Calculated properties

rhombohedral Cs$_3$CeAc$_3$S$_8$ (space group R-3m, rhombohedral) was studied in r2SCAN+rVV10, where its hole mass (in the ab plane) equals 1.5 m_e and its hole mass (along c) equals 2.2 m_e. Within DFT (r2SCAN), orthorhombic La$_2$CuAu$_3$ (space group Pmm2, orthorhombic) is found to have a unscreened plasma energy of free electrons of 4.60 eV, a least unscreened plasma energy over polarisations of 3.95 eV, a lowest plasmon of 11.42 eV, a plasmonic quality −ε1/ε2 at 633 nm of 1.2, a sunlight absorbed by an opaque piece of 36 % and a daylight through a 10 nm film of 47 %. Within DFT (r2SCAN), tetragonal TiMnRuSn (space group I-4m2, tetragonal) is found to have an electrons per atom (filled shells, Ti 3d) of 2.9, a band centre from the valence band top (filled shells, Ti 3d) of -1.97 eV, an electrons per atom (filled shells, Mn 3d) of 5.7, a band centre from the valence band top (filled shells, Mn 3d) of -3.01 eV, an electrons per atom (filled shells, Ru 4d) of 7.6 and a band centre from the valence band top (filled shells, Ru 4d) of -2.46 eV. monoclinic VCrC (space group P2$_1$/c, monoclinic) was studied in DFT (r2SCAN), where its electrons per atom (filled shells, V 3d) equals 3.8, its band centre from the Fermi level (filled shells, V 3d) equals -2.36 eV, its electrons per atom (filled shells, Cr 3d) equals 5.0, its band centre from the Fermi level (filled shells, Cr 3d) equals -2.53 eV, its electrons per atom (filled shells, C 2p) equals 3.3 and its band centre from the Fermi level (filled shells, C 2p) equals -4.71 eV. monoclinic C$_{15}$H$_{16}$N$_2$O$_2$ (space group P2$_1$, monoclinic) was studied in r2SCAN+rVV10, where its mean Bader basin volume (C) equals 9.6 Å³, its mean Bader basin volume (H) equals 6.3 Å³, its mean Bader basin volume (O) equals 16.4 Å³ and its mean Bader basin volume (N) equals 13.1 Å³. Within r2SCAN+rVV10 shifted to the HSE06 gap, monoclinic Rb$_2$LaNpSe$_4$ (space group P2/m, monoclinic) is found to have a refractive index at 589 nm (perpendicular to the ab plane) of 2.25, a refractive index at 589 nm (along b) of 2.60 and a refractive index at 589 nm (along a) of 2.65. Within DFT (r2SCAN), monoclinic NaSb(PO$_4$)$_2$ (space group C2/m, monoclinic) is found to have an electron density of states mass of 1.0 m_e, an effective density of conduction states at 300 K of 2.7e+19 per cm³, a distance to the next conduction band of 3.59 eV, a hole mass of 2.3 m_e, a hole density of states mass of 3.2 m_e and an effective density of valence states at 300 K of 1.4e+20 per cm³. ScRh4CuGa2 (space group P4/mmm) was studied in DFT (r2SCAN), where its unscreened plasma energy of free electrons equals 3.90 eV, its least unscreened plasma energy over polarisations equals 3.55 eV, its lowest plasmon equals 13.89 eV, its sunlight absorbed by an opaque piece equals 46 %, its daylight through a 10 nm film equals 20 % and its width of hyperbolic range equals 0.00 eV. monoclinic Ca$_4$BiI$_5$ (space group C2/m, monoclinic) was studied in r2SCAN+rVV10, where its mean Bader charge (Ca) equals 1.48 e, its mean Bader charge (Bi) equals -1.93 e and its mean Bader charge (I) equals -0.80 e. Within DFT (r2SCAN), LaMgSiH (space group P4/nmm) is found to have a sunlight absorbed by an opaque piece of 49 %, a daylight through a 10 nm film of 20 %, a width of hyperbolic range of 0.00 eV and a mean interband ε2 from 800 to 2500 nm of 14. Within DFT (r2SCAN), Ca2MgPt4Ge3 (space group P-4m2) is found to have a states at the Fermi level per eV per atom of its element (Ca 3d) of 0.39, a states at the Fermi level per eV per atom of its element (Pt 5d) of 0.49, a states at the Fermi level per eV per atom of its element (Ge 4s) of 0.044 and a states at the Fermi level per eV per atom of its element (Ge 4p) of 0.61. Within DFT (r2SCAN), Na3Ta2NbN6 (space group C2/m) is found to have a mean Bader basin volume (Na) of 7.9 Å³, a mean Bader basin volume (Ta) of 9.8 Å³, a mean Bader basin volume (Nb) of 9.8 Å³ and a mean Bader basin volume (N) of 14.9 Å³. monoclinic La$_5$CoAg (space group C2/c, monoclinic) was studied in DFT (r2SCAN), where its mean Bader charge (La) equals 0.66 e, its mean Bader charge (Co) equals -1.67 e and its mean Bader charge (Ag) equals -1.62 e. monoclinic Hf$_2$NiAs (space group P2$_1$/m, monoclinic) was studied in DFT (r2SCAN), where its mean Bader charge (Hf) equals 1.52 e, its mean Bader charge (Ni) equals -1.47 e and its mean Bader charge (As) equals -1.56 e. Within DFT (r2SCAN), trigonal Li$_{14}$Mn$_2$Se$_9$ (space group P-3, trigonal) is found to have a formation energy of -1.34 eV per atom. hexagonal Zr$_4$AlPN$_2$ (space group P-6m2, hexagonal) was studied in DFT (r2SCAN), where its mean Bader charge (Zr) equals 1.62 e, its mean Bader charge (Al) equals -0.98 e, its mean Bader charge (P) equals -1.60 e and its mean Bader charge (N) equals -1.96 e. Within DFT (r2SCAN), orthorhombic Sc$_2$Ni$_3$In$_5$ (space group Cmc2$_1$, orthorhombic) is found to have a nearest neighbours (Ni–In) of 2.54 Å and a nearest neighbours (Sc–Ni) of 2.75 Å. Within DFT (r2SCAN), orthorhombic Y$_2$Zn$_3$ (space group Cmcm, orthorhombic) is found to have a states at the Fermi level per eV per atom of its element (Y 4d) of 1.16 and a states at the Fermi level per eV per atom of its element (Zn 3d) of 0.013. monoclinic CoNi$_2$Ir (space group Cm, monoclinic) was studied in DFT (r2SCAN), where its net magnetic moment equals 0.99 μB per atom. Within DFT (r2SCAN), orthorhombic Sr$_4$AlRuO$_8$ (space group Cmmm, orthorhombic) is found to have a mean Bader basin volume (Sr) of 16.1 Å³, a mean Bader basin volume (Al) of 3.2 Å³, a mean Bader basin volume (Ru) of 9.4 Å³ and a mean Bader basin volume (O) of 13.5 Å³. Within r2SCAN+rVV10, cubic Yb$_3$SbBr$_3$ (space group Pm-3m, cubic) is found to have an interband ε2 (0.5 eV) of 13, an interband ε2 (0.75 eV) of 6.7, an interband ε2 (1 eV) of 4.2, an interband ε2 (1.25 eV) of 3.0, an interband ε2 (1.5 eV) of 2.2 and an interband ε2 (2 eV) of 2.2. trigonal ScAu$_3$Zn$_2$ (space group P-3m1, trigonal) was studied in DFT (r2SCAN), where its interband ε2 (0.5 eV) equals 138, its interband ε2 (0.75 eV) equals 72, its interband ε2 (1 eV) equals 48, its interband ε2 (1.25 eV) equals 27, its interband ε2 (1.5 eV) equals 18 and its interband ε2 (2 eV) equals 12. KPb2MoF8 (space group P2/m) was studied in r2SCAN+U, where its net magnetic moment equals 0.00 μB per atom. Rb3TaF7 (space group Cm) was studied in DFT (r2SCAN), where its volume equals 19.5 Å³ per atom. rhombohedral FrNa$_2$Cu$_3$P$_2$ (space group R-3m, rhombohedral) was studied in r2SCAN shifted to the HSE06 gap, where its refractive index at 589 nm (across c) equals 4.61 and its refractive index at 589 nm (along c) equals 3.06. orthorhombic CaLaFeO$_4$ (space group C222$_1$, orthorhombic) was studied in r2SCAN+U, where its nearest neighbours (Fe–O) equals 1.94 Å, its nearest neighbours (Ca–O) equals 2.29 Å and its nearest neighbours (La–O) equals 2.33 Å. tetragonal V$_2$Co$_2$Pt (space group P4/mbm, tetragonal) was studied in DFT (r2SCAN), where its mean Bader charge (V) equals 1.15 e, its mean Bader charge (Co) equals -0.66 e and its mean Bader charge (Pt) equals -0.99 e. orthorhombic Ba$_2$Pd$_5$Sn$_4$ (space group Fmmm, orthorhombic) was studied in DFT (r2SCAN), where its states at the Fermi level per eV per atom of its element (Ba 5d) equals 0.71, its states at the Fermi level per eV per atom of its element (Pd 4d) equals 0.27, its states at the Fermi level per eV per atom of its element (Sn 5s) equals 0.067 and its states at the Fermi level per eV per atom of its element (Sn 5p) equals 0.69. orthorhombic Y$_2$InAl$_2$ (space group Cmmm, orthorhombic) was studied in DFT (r2SCAN), where its interband ε2 (3 eV) equals 18 and its interband ε2 (5 eV) equals 7.1. Within r2SCAN shifted to the HSE06 gap, YCmV2O8 (space group I-4m2) is found to have a refractive index at 589 nm (across c) of 2.03 and a refractive index at 589 nm (along c) of 2.19. rhombohedral Mg$_4$TiNb$_3$N$_8$ (space group R-3m, rhombohedral) was studied in DFT (r2SCAN), where its unscreened plasma energy of free electrons equals 4.54 eV, its least unscreened plasma energy over polarisations equals 2.67 eV, its lowest plasmon equals 1.68 eV, its width of clear window above plasmon equals 0.35 eV, its sunlight absorbed by an opaque piece equals 57 % and its daylight through a 10 nm film equals 68 %. Within DFT (r2SCAN), Gd2W4O15 (space group P-1) is found to have an electrons per atom (filled shells, O 2p) of 4.8 and a band centre from the valence band top (filled shells, O 2p) of -2.08 eV.